Computed values

## Ba<sub>3</sub>SnSi<sub>3</sub>Se in Cmce, orthorhombic, no spin
r²SCAN+rVV10 results
mean atomic volume: 32 Å³ per atom

## Zr<sub>16</sub>AsO<sub>31</sub> in P1, triclinic
DFT (r2SCAN) results
mean atomic volume: 12 Å³ per atom

## Tl<sub>4</sub>Ru<sub>4</sub>O<sub>13</sub> in R-3m, rhombohedral
DFT (r2SCAN) results
mean atomic volume: 13 Å³ per atom

## Li<sub>2</sub>BeS<sub>2</sub> in Ibam, orthorhombic
DFT (r2SCAN) results
mean atomic volume: 15 Å³ per atom

## Zn<sub>5</sub>Si<sub>28</sub>P<sub>4</sub> in P2/m, monoclinic
r²SCAN+rVV10 results
mean atomic volume: 21 Å³ per atom

## TaHS<sub>2</sub> in P3m1, trigonal
r²SCAN+rVV10 results
mean atomic volume: 15 Å³ per atom

## Cs<sub>2</sub>Na<sub>2</sub>SnSi<sub>11</sub>As<sub>8</sub>P<sub>4</sub> in Pm, monoclinic
DFT (r2SCAN) results
mean atomic volume: 28 Å³ per atom

## Ni<sub>2</sub>Pt in Cmcm, orthorhombic
DFT (r2SCAN) results
mean atomic volume: 12 Å³ per atom